Calculations on cubic InBaO3 (Pm-3m, #221) with r2SCAN-L yield a volume of 15 A^3/atom.